Calculated properties

m-HfO2(-111) with surface hydroxyls present as bridging OH (2.3 nm⁻²) and terminal OH (2.3 nm⁻²), tetrakis(ethylmethylamido)hafnium adsorbed, 1.31 nm² cell
functional: transition-state theory on rev-vdW-DF2//r²SCAN+rVV10
remark: not checked against measurements
Arrhenius activation energy of molecular desorption (250 °C): 1.57 eV
log10 of the rate constant of molecular desorption in s⁻¹ (150 °C): 6.5
log10 of the rate constant of molecular desorption in s⁻¹ (250 °C): 10.1
log10 of the rate constant of molecular desorption in s⁻¹ (350 °C): 12.5

clean (100)-oriented TiN surface, Mo(CO)6 adsorbed on a full inhibitor layer of pyridine (bound by pyridine → C5H4N* + ½ H2; 4.5 per nm²), less one molecule per cell,, 1.78 nm² cell
functional: transition-state theory on r²SCAN+rVV10
remark: not checked against measurements; its electronic state is in doubt; with estimated vibrations
Arrhenius activation energy of molecular desorption (250 °C): 0.40 eV
log10 of the prefactor of molecular desorption in s⁻¹ (250 °C): 16.4
log10 of the rate constant of molecular desorption in s⁻¹ (150 °C): 11.6
log10 of the rate constant of molecular desorption in s⁻¹ (250 °C): 12.5

bare ruthenium(0001), bis(ethylcyclopentadienyl)manganese adsorbed, 1.01 nm² cell
functional: transition-state theory on rev-vdW-DF2//r²SCAN+rVV10
remark: this method missed its lab check on desorption; crowded by its periodic images; the adsorbed molecule has a nearly broken bond; the gas's spin state is unsure
Arrhenius activation energy of molecular desorption (250 °C): 4.34 eV
log10 of the rate constant of molecular desorption in s⁻¹ (150 °C): -30.0
log10 of the rate constant of molecular desorption in s⁻¹ (250 °C): -20.1
log10 of the rate constant of molecular desorption in s⁻¹ (350 °C): -13.4
log10 of the rate constant of molecular desorption in s⁻¹ (450 °C): -8.6

methylated amorphous SiO2 with 2.8 × 10¹⁴ Si-CH3/cm² and 1.4 × 10¹⁴ OH/cm² (SiOCH model), dicobalt hexacarbonyl tert-butylacetylene adsorbed, 1.45 nm² cell
functional: transition-state theory on optB88-vdW//r²SCAN+rVV10
remark: not checked against measurements; one patch of a glass that a learned potential made; the slab may have a lower form
Arrhenius activation energy of molecular desorption (250 °C): 0.86 eV
log10 of the rate constant of molecular desorption in s⁻¹ (150 °C): 8.2
log10 of the rate constant of molecular desorption in s⁻¹ (250 °C): 10.2
log10 of the rate constant of molecular desorption in s⁻¹ (350 °C): 11.5
log10 of the rate constant of molecular desorption in s⁻¹ (450 °C): 12.4